Mg1 Ni4 Sn3 Y2 (space group P4̄m2, #115) / r2SCAN+rVV10 (remark: doubtful: it includes the strain energy of another functional's geometry) / ΔEf -0.49 eV atom⁻¹
Ag1 Ni1 Si1 Sr1 (space group R3m, #160) / LDA (remark: doubtful: it includes the strain energy of another functional's geometry) / ΔEf -0.32 eV atom⁻¹
Al3 B1 In1 P5 (space group R3m, #160) / LDA / ΔEf -0.28 eV atom⁻¹
monoclinic L-histidine (C₆H₉N₃O₂) / SevenNet-0+D3(BJ) (machine-learned potential) / ΔEf -0.40 eV atom⁻¹
Pd3 S5 Se1 (space group R3, #146) / r2SCAN+D3(BJ) / ΔEf -0.31 eV atom⁻¹
B4 Cr1 Fe1 (space group P6/mmm, #191) / PET-OMat-S (machine-learned potential) / ΔEf -0.21 eV atom⁻¹
Nb2 Ni3 (space group I4/mmm, #139) / PBEsol / ΔEf -0.15 eV atom⁻¹
Am1 Bi1 (space group R3̄m, #166) / LDA / ΔEf -0.61 eV atom⁻¹
Pb3 S1 Se1 Te1 (space group C2/c, #15) / SCAN (remark: doubtful: it includes the strain energy of another functional's geometry) / ΔEf -0.48 eV atom⁻¹
Co1 Fe2 Ni2 Pt2 (space group C2/m, #12) / PBEsol / ΔEf -0.10 eV atom⁻¹
Fe2TeS6 (space group P42/mnm) / r²SCAN / ΔEf -0.06 eV atom⁻¹
Co1 Ru1 Si2 Zr1 (space group F222, #22) / r2SCAN+rVV10 (remark: doubtful: it includes the strain energy of another functional's geometry) / ΔEf -0.79 eV atom⁻¹
Mo1 Se2 Te6 W3 (space group P3m1, #156) / revTPSS (remark: doubtful: it includes the strain energy of another functional's geometry) / ΔEf -0.25 eV atom⁻¹
TlMgSbBr6 (space group P-31m) / WC (remark: doubtful: it includes the strain energy of another functional's geometry) / ΔEf -1.04 eV atom⁻¹
Cl1 Ga1 N1 (space group C2/m, #12) / HSE06 (remark: doubtful: it includes the strain energy of another functional's geometry) / ΔEf -0.44 eV atom⁻¹
Ta2 Te8 V1 W1 (space group P3m1, #156) / r2SCAN+rVV10 / ΔEf -0.31 eV atom⁻¹
HfZr4N5 (space group I4/mmm) / HSE06 (remark: doubtful: it includes the strain energy of another functional's geometry) / ΔEf -1.89 eV atom⁻¹
Ba6 K3 O3 P2 Sb1 (space group C2/m, #12) / HSE06 / ΔEf -1.49 eV atom⁻¹
Cu1 Ga4 Ir3 La2 (space group P4̄m2, #115) / optPBE-vdW / ΔEf -0.66 eV atom⁻¹
Hg3Zn3Se5Te (space group P3m1) / SCAN (remark: doubtful: it includes the strain energy of another functional's geometry) / ΔEf -0.41 eV atom⁻¹
Au2 Gd2 In1 (space group P4/mbm, #127) / HSE06 / ΔEf -0.81 eV atom⁻¹
Zr2CuAs2 (space group P63/mmc) / HSE06 / ΔEf -0.94 eV atom⁻¹
Ag1 Al4 Pd3 Sr2 (space group P4̄m2, #115) / r²SCAN / ΔEf -0.64 eV atom⁻¹
Hg2 Pb2 S1 Se3 (space group P3m1, #156) / LDA (remark: doubtful: it includes the strain energy of another functional's geometry) / ΔEf -0.24 eV atom⁻¹
Mo4 Nb1 Ni1 (space group Cmmm, #65) / HSE06 / ΔEf 0.21 eV atom⁻¹
Bi1 C2 La6 Sb1 (space group Fm3̄m, #225) / PBEsol / ΔEf -0.55 eV atom⁻¹
GeSiC (space group I-4m2) / LDA (remark: doubtful: it includes the strain energy of another functional's geometry) / ΔEf 0.37 eV atom⁻¹
S1 Sn3 (space group P6₃22, #182) / PBEsol / ΔEf 0.00 eV atom⁻¹
Au3 K1 S2 (space group R3̄m, #166) / r2SCAN+rVV10 (remark: doubtful: it includes the strain energy of another functional's geometry) / ΔEf -0.25 eV atom⁻¹
IrZn2Cu4 (space group R3m) / HSE06 (remark: doubtful: it includes the strain energy of another functional's geometry) / ΔEf 0.00 eV atom⁻¹
Cd2 Mg1 S1 Se2 (space group Cmc2₁, #36) / r²SCAN (remark: doubtful: it includes the strain energy of another functional's geometry) / ΔEf -1.03 eV atom⁻¹
Ca1 O2 Pb1 S2 Zn2 (space group P3m1, #156) / rev-vdW-DF2 / ΔEf -1.55 eV atom⁻¹